Simulation summary

the gas-phase reaction Zr(NHEt)(NMe2)3 → ZrH(NMe2)3 + HN=CHMe was studied in PBE0-D3(BJ) (remark: not checked against measurements; the saddle lies below the separated products), where its ΔH‡ (298 K), one step equals 163.9 kJ/mol and its one-step entropy change on activation at 298 K and 1 bar equals -22 J/(mol K).
Within scalar-relativistic MP2, an isolated pair of neutral Mg and Cl atoms (lowest electronic state found, relative to the separate atoms) (remark: not checked against measurements) is found to have a potential energy of interaction with the atoms 0.9 Å apart of 81.02 eV, a potential energy of interaction with the atoms 1 Å apart of 56.31 eV, a potential energy of interaction with the atoms 1.1 Å apart of 39.36 eV, a potential energy of interaction with the atoms 1.2 Å apart of 26.69 eV, a potential energy of interaction with the atoms 1.3 Å apart of 17.07 eV and a potential energy of interaction with the atoms 1.4 Å apart of 10.04 eV.
Within HISS, H_i defect in amorphous In-Zn oxide, cation ratio In:Zn = 1:1 (sample-averaged value) (remark: a learned potential made the glass; not checked against measurements; some of its traps are shallow in r2SCAN, and may ionise in a larger cell) is found to have an E_CBM − ε(+1/-1), each charge state in its own ground-state site of -0.50 eV.
Within LAK on r2SCAN geometries, an In atom (neighbours O at 2.13, 2.15, 2.17 and 2.24 Å; H at 1.77 Å; nearest metal In at 3.08 Å; 1.77 Å from the defect) at interstitial H (charge -1; as H on metal; nearest metals In at 1.8 Å, In at 2.5 Å, In at 2.9 Å, Zn at 3.3 Å and Zn at 3.5 Å) in amorphous In-Ga-Zn-O (In:Ga:Zn = 4:1:1) (remark: such values missed their lab check, which had only other elements; a learned potential made the glass; usually not the lowest form at this charge; includes a lasting rearrangement of the glass) is found to have a ¹¹⁵In quadrupolar coupling constant C_Q of -295 MHz and an EFG asymmetry parameter η of 0.89.
Within DD-r2SCAN, N at the O position in θ-Al₂O₃ (most favourable atomic arrangement for each defect charge) (remark: the supercell may bias an open shell's anisotropy; not checked against measurements) is found to have a lowest principal elastic dipole moment at charge 0 (positive sign: defect expands the lattice) of 0.9 eV, a P2 (q = 0), elastic dipole tensor eigenvalue with P1 ≤ P2 ≤ P3 (positive for expansion) of 4.2 eV and a maximum eigenvalue of the elastic dipole tensor Pij for q = 0 (positive = expansive) of 4.9 eV.
The reaction Co* + 2 Cl* + THF(g) → Co vacancy + CoCl2(THF)(g) at a top Co atom (originally bonded to 5 Cl) on CoCl2(10-14) (1.49 nm² cell) was studied in ωB97M-V//r2SCAN+rVV10 (remark: not checked against measurements), where its energy change of the overall reaction per etched atom equals 2.08 eV.
A Zn atom (bonded to 4 O; to 5 O without the defect; 2.01 Å from the defect) at an O vacancy holding two H (charge +2; as one H on metal and a hydroxyl; the missing O was bonded to 1 In, 1 Ga and 2 Zn; nearest metals In at 1.8 Å, Zn at 2.0 Å, Zn at 2.2 Å, Ga at 2.4 Å and Zn at 3.6 Å) in amorphous In-Ga-Zn-O (In:Ga:Zn = 2:1:1) was studied in HSE06 on r2SCAN geometries (remark: such values missed their lab check; a learned potential made the glass), where its C_Q(⁶⁷Zn) equals -17.6 MHz.
An O atom (bonded to 2 In, 1 Ga and 1 Zn; 3.74 Å from the defect) at interstitial H (charge +1; as a hydroxyl; nearest metals Ga at 2.4 Å, Zn at 2.5 Å, In at 2.5 Å, Zn at 2.7 Å and In at 2.7 Å) in amorphous In-Ga-Zn-O (In:Ga:Zn = 4:2:3) was studied in DFT-r2SCAN (remark: not checked against measurements; a learned potential made the glass; without the cell's charged background, about 0.2 eV higher per unit of positive charge; with the core hole its sign may differ), where its O 1s binding energy shift without final-state effects, relative to the O average in the defect-free film equals 0.28 eV and its initial-state oxygen 1s core-electron binding energy minus that of the same atom without the defect equals -0.01 eV.
The initial uptake of tetrakis(dimethylamido)hafnium with no inhibitor on pristine W(110) compared to a-InGaZnO₄ with a surface OH density of 6.9 per nm² (p_precursor = 10 Pa) was studied in transition-state theory on rev-vdW-DF2//r2SCAN+rVV10 (no better than guessing on published processes) (remark: this method missed its lab check on sticking probabilities; first steps on ideal surfaces, not a film's selectivity; one patch of a glass that a learned potential made; the slab has a lower form; this approach missed its lab check on selectivity; uptake on InGaZnO4 may be too high; uptake on W(110) may be too high), where its log10 of the ratio of the uptake rate on W(110) to that on InGaZnO₄ at 150 °C equals 0.0, its log10 of the ratio of the uptake rate on W(110) to that on InGaZnO₄ at 250 °C equals 0.0 and its log10 of the ratio of the uptake rate on W(110) to that on InGaZnO₄ at 350 °C equals 0.0.
Within r2SCAN+rVV10 on rev-vdW-DF2 geometries, one Ir atom on free-standing monolayer 1H-TaS2 with one Ta vacancy (remark: not checked against measurements; leaving the opening costs more; noisy, as this method makes the sheet falsely magnetic) is found to have a through-plane migration barrier across the sheet from the deepest site of 4.72 eV.
Within PBE0-D3(BJ)//ωB97X-D3(BJ), the gas-phase dissociative ionization e⁻ + GeMe(CF3) → Ge(CF3)⁺ (rearranged) + CH3 + 2 e⁻ (remark: not checked against measurements) is found to have a 0 K thermochemical threshold energy of 10.17 eV.
the SiH₃O⁺ (rearranged structure) + SiH₃⁻ ion-pair channel of electron collisions with (SiH₃)₂O in the gas phase was studied in B2GP-PLYP-D3(BJ)//ωB97X-D3(BJ) (remark: not checked against measurements), where its 0 K thermochemical threshold energy equals 10.39 eV.
Au at the Si position in β-Si₃N₄ (P6₃/m) (spin-polarized, total moment 2 μB at charge state +1 and 1 μB at charge state 0) was studied in DFT-r2SCAN (remark: the spin is unsure; such barriers missed their lab check, and real ones can be far lower), where its classical thermal barrier for hole capture from the 1D configuration-coordinate model, starting charge state 0 equals 0.09 eV.
the breaking of the Si-O bond in a cluster model of SiO₂, Si(OSiH₃)₃-OH, by HF with H₃O⁺ participation in the aqueous phase (explicit solvation by 3 extra waters, 1 molar etchant in preassociated form, associative channel) was studied in DLPNO-CCSD(T)/CBS//B3LYP-D4 plus ωB97M-V/SMD solvation (remark: this method missed its lab check; the change with temperature is unreliable), where its log10(k_Eyring/s⁻¹) per bond at 80 °C with 1 mol/L pre-associated etchant equals -1.1.
Within r2SCAN+rVV10//rev-vdW-DF2, Zn(N(CH3)2)(C2H5) adsorbed on W(110) (remark: the same calculation in rev-vdW-DF2 missed its lab check; some starts fell apart, so it may be short-lived) is found to have an Ead (negative = bound) of -3.20 eV and an energy of formation from Zn(s), CH₄(g), NH₃(g) and H₂(g) of 1.86 eV.
Within r2SCAN+rVV10, free-standing GeO₂ in the rutile structure (P42/mnm, (001) slab, thickness = 6 cation layers) (adsorbate-free) (remark: the same calculation in HSE06 missed its lab check; the k-mesh can miss a band edge) is found to have an ionization energy from the bulk VBM averaged over both surfaces of 7.32 eV.
a freestanding (010)-oriented Hf₀.₅Zr₀.₅O₂ thin film 6 cation layers thick, cut from the ferroelectric orthorhombic Pca2_1 phase (polarized along c, alternating planes of hafnium and zirconium, 1 oxygen per 27 Å² of each face exchanged one-to-one for NH) was studied in r2SCAN+rVV10 (remark: not checked against measurements; sensitive to the arrangement of H), where its vertical distance from cation layer 1 to cation layer 2, counted from the face where the vacuum level is higher equals 2.527 Å, its vertical distance from cation layer 2 to cation layer 3, counted from the face where the vacuum level is higher equals 2.688 Å, its vertical distance from cation layer 3 to cation layer 4, counted from the face where the vacuum level is higher equals 2.349 Å, its vertical distance from cation layer 4 to cation layer 5, counted from the face where the vacuum level is higher equals 2.686 Å and its vertical distance from cation layer 5 to cation layer 6, counted from the face where the vacuum level is higher equals 2.530 Å.
Within RPBE, C substituting for Si at the coincidence interface of B20 CoSi(001) with O-terminated α-quartz SiO2(0001) (one solute atom per 1.54 nm², matched at 8:7 surface cells, rotated by 0°, SiO2 strained by 2.9% and 1.8%) (remark: not checked against measurements; an idealized interface, with no sites tried inside the SiO2; the partner has distorted; the host has moments that may be an artifact; the interface was relaxed in a higher electronic state; the solute relaxes over 1 Å off that site) is found to have an E_seg,min (from a substitutional site in bulk CoSi, negative if bound) of -1.60 eV.
Within rev-vdW-DF2//r2SCAN+rVV10, the reaction AlMe2(OiPr) → AlMe(OiPr)* + Me* (AlMe2(OiPr) = isopropoxodimethylaluminium) at a full inhibitor layer of acetic acid (bound by AcOH → C2H3O2* + ½ H2; 6.7 per nm²) on Cu (111), bare (1.48 nm² periodic slab model) (remark: not checked against measurements; a higher saddle may lie on the way; an unconfirmed saddle; the inhibitors move aside, over an unknown barrier) is found to have an energy of the transition state with respect to the separated reactants of 0.72 eV, an activation barrier from the adsorbed state of 1.14 eV and a change in transition-state energy due to the inhibitor (inhibited − uninhibited, most favorable site on each) of 1.46 eV.
an O vacancy near the interface of HfO₂/SiO₂ on the (001) surface of Si (0.1 Å into the amorphous SiO2 from interface 1, the upper (001) face of Si against SiO2, at a site bonded to 2 Si, Fermi level at the VBM of Si, against O2 molecules) was studied in HISS (remark: one site in one model; not checked against measurements), where its E_form(q = 0) equals 4.82 eV, its E_form(q = -1) equals 8.31 eV and its E_form(q = -2) equals 10.20 eV.
Within PBE0-D3(BJ), the gas-phase reaction Ti(NEt2)4 → Ti(NHEt)(NEt2)3 + C2H4 (remark: not checked against measurements) is found to have a reaction enthalpy at 298 K of 83.0 kJ/mol and a reaction entropy at 298 K and 1 bar of 174 J/(mol K).
Within RPBE//rev-vdW-DF2, the loss of one H atom from adsorbed CHCOH to the Rh(211) surface, leaving CCOH* and H* is found to have a barrier height from the adsorbed reactant to the transition state of 0.29 eV and a transition-state energy referenced to the vapour-phase reactant of -2.45 eV.
Within scalar-relativistic LDA, a pair of neutral Ga and Mo atoms in vacuum (lowest state identified, atoms colliding head-on, vs. initial relative kinetic energy) (remark: not checked against measurements) is found to have a classical turning point at 1000 eV of 0.612 Å and a classical turning point at 3000 eV of 0.4364 Å.
Within HSE06 on r2SCAN+rVV10 geometries, antipolar orthorhombic (Pbca) Hf0.5Zr0.5O2 with Mo on 12.5% of the cation sites and compensating vacancies on 6.25% of the cation sites (stress-free, one quasi-random Zr14Hf12Mo4O64 cell) (remark: not checked against measurements) is found to have a theoretical band gap Eg (counting any defect levels) of 2.96 eV.
In experiments on ZrSi2 (Cmcm), the work function is 3.9 eV. The (111) surface plane of orthorhombic zirconium silicide ZrSi₂ (Cmcm) (outer planes as cut: Si/Zr/Zr/Si at depths of 0.0/0.1/0.9/1.0 Å, axes: 3.7 × 14.8 × 3.7 Å) was studied in rev-vdW-DF2 (remark: not checked against measurements), where its WF equals 4.13 eV.
a pair of neutral Sr and In atoms in vacuum (lowest electronic state found, relative to the separated-atom limit) was studied in scalar-relativistic PBE0 (remark: not checked against measurements), where its potential energy of interaction with the atoms 1.3 Å apart equals 68.63 eV, its potential energy of interaction with the atoms 1.4 Å apart equals 47.92 eV, its potential energy of interaction with the atoms 1.5 Å apart equals 33.78 eV, its potential energy of interaction with the atoms 1.6 Å apart equals 24.00 eV, its potential energy of interaction with the atoms 1.8 Å apart equals 12.29 eV and its potential energy of interaction with the atoms 2 Å apart equals 6.301 eV.
Within PBE0-D3(BJ)/SMD//B3LYP-D4, Si–Ge bond oxidation in Si(GeH₃)₂(OH)-GeH₃ (SiGe cluster model) by aqueous H₂O₂ (3 more waters included explicitly, 1 mol dm⁻³ etchant, oxidation proceeds stepwise) (remark: this method missed its lab check) is found to have a Gibbs free energy of the reactant complex relative to the separated reactants at 25 °C of 14.4 kJ/mol, a ΔG for forming the first intermediate, an adduct, from the separate reactants at 25 °C of 75.8 kJ/mol, a TS2 free energy referenced to the free reactants (H-transfer step, T = 25 °C) of 79.9 kJ/mol, a G_rel of intermediate 2 (adduct, 25 °C, reference: reactants at infinite separation) of 71.7 kJ/mol, a Gibbs energy of the third transition state relative to the separated reactants (Ge-O forms, Si-Ge breaks, O-O breaks and 3 H transfers, 25 °C) of 80.4 kJ/mol and a ΔG of the product complex vs. separated reactants (25 °C) of -410.7 kJ/mol.
Within DFT-HSE06, N at the O position in rhombohedral AlLaO₃ (most favourable atomic arrangement for each defect charge) (remark: rough, as the host's stress is far from linear; the supercell may bias an open shell's anisotropy; not checked against measurements) is found to have a biaxial strain coefficient of the formation energy, (001) plane, tensile strain positive, charge state q = 0 of -52 meV/%, a strain derivative of the defect formation energy for uniaxial stress along [100] (tensile strain positive), charge state 0, minimum over defect orientations of -54 meV/% and a strain derivative of the defect formation energy for uniaxial stress along [100] (tensile strain positive), charge state 0, maximum over defect orientations of 20 meV/%.
Within r2SCAN+rVV10, SiCl4 adsorbed on chlorinated rutile TiO2(110), with 2.6 terminal Cl and 2.6 bridging Cl per nm² (coverage 0.87 per nm², intact) is found to have an E_def(surface) of 0.02 eV, an adsorbate strain energy (distortion/interaction analysis) of 0.03 eV, an interaction energy of the strained adsorbate and surface in the distortion/interaction analysis of -0.60 eV, a nonlocal dispersion contribution to the adsorption energy of -0.39 eV, a zero-point vibrational energy difference upon adsorption of 0.01 eV and an ω_max of the adsorbate (harmonic) of 629 cm-1.
the NH₃-facilitated reaction of water with Si(OH)₃-F that breaks the Si–F bond in aqueous solution (3 additional explicit water molecules, 1 M etchant, associative mechanism) was studied in r2SCAN-D4/SMD//B3LYP-D4 (remark: this method missed its lab check), where its Gibbs free energy of the reactant complex relative to the separated reactants at 25 °C equals 2.9 kJ/mol, its ΔG‡(TS1) vs. separated reactants (Si–O formation, 25 °C) equals 31.1 kJ/mol, its ΔG for forming the first intermediate, an adduct, from the separate reactants at 25 °C equals 14.3 kJ/mol, its TS2 free energy referenced to the free reactants (H-transfer step, T = 25 °C) equals 19.8 kJ/mol, its G_rel of intermediate 2 (adduct, 25 °C, reference: reactants at infinite separation) equals 6.2 kJ/mol and its Gibbs free energy of TS3 (Si-F bond cleavage) relative to the separated reactants at 25 °C equals 24.9 kJ/mol.
Within DD-RSH-CAM, As at the N position in c-BN is found to have a (2+/1+) level relative to the valence band maximum of 0.51 eV, a (2+/1+) level's depth below the conduction band minimum of 6.03 eV, a (1+/0) level relative to the valence band maximum of 1.22 eV and a (1+/0) level's depth below the conduction band minimum of 5.33 eV.
Within r2SCAN+rVV10, the clean IrO₂(110) surface with an adsorbed Ru_3 cluster (most favorable stacked or standing-up configuration) (remark: the thin slab distorts) is found to have a min. d(Ru–Ru), intracluster of 2.30 Å, a distance to the nearest surface O atom of 1.93 Å, a Q_Bader of the cluster of 1.25 e, a total Hirshfeld spin moment of the cluster of 2.5 μB and an E_adh, frozen free-cluster reference (positive = bound) of 7.56 eV.